With DFT (PBEsol), we obtain for a Te substitutional on S (Te_S) (site 1 of 3) in silver thioarsenate in No. 31 (1 out of 16) a ΔE_sub of 0.53 eV.
With HSE06+BSE, we obtain for tetragonal strontium hafnate an E_b (lowest direct exciton) of 0.545 eV and a 589 nm refractive index with excitonic contributions included of 2.132.
Calculations on the InGa3N2As2(11-20) surface in No. 160 (film thickness 7.2 Å) with DFT-LDA (remark: doubtful: it includes the strain energy of another functional's geometry) yield a surface energy per unit area of 0.20 J/m^2.
Calculations on the Sr4IrPd(001) surface in No. 15 (film thickness 6.4 Å) with PET-MAD-S 1.6 (machine-learned potential) yield a surface energy per unit area of 0.32 J/m^2.
With HSE12s, we obtain for the TiVRuSn(110) surface in No. 216 (film thickness 6.7 Å) an electronic DOS in a window of about ±0.2 eV centered on the Fermi energy of 0.173 states/eV per atom, a spin polarization near the Fermi level of 90.10 % and a largest single-site spin moment (m_max) of 2.768 Bohr magnetons.
Calculations on the Ag2CdSiSeTe3(010) surface in No. 8 (film thickness 17.5 Å) with hybrid DFT (HSE06) yield a surface energy per unit area of 0.32 J/m^2.
With hybrid DFT (HSE06), we obtain for a sheet of CoSbS3 in C2/m (1 layer) an E_vac − E_CBM of 5.18 eV.
Calculations on the TaW2Mo(110) surface in No. 225 (film thickness 9.0 Å) with DFT (r2SCAN) yield a work function φ of 4.71 eV.
Calculations on Ru5Pt3Al8 in No. 221 with DFT (PBEsol) (remark: doubtful) yield an electronic DOS in a window of about ±0.4 eV centered on the Fermi energy of 0.253 states/eV per atom.
Calculations on a (0001) film of MoRu2 (about 13 Å thick, with Fe for the outermost Ru) with HSE12s yield a calculated band gap E_g of 0.00 eV.
With DFT (r2SCAN), we obtain for the KNaRu2O6(001) surface in No. 15 (film thickness 13.7 Å) (remark: not the ground state) a largest single-site spin moment (m_max) of 0.483 Bohr magnetons.
Calculations on the (001) surface of FeAlGe in P4/nmm (10.9 Å film) with hybrid DFT (HSE06) yield a calculated band gap E_g of 0.00 eV.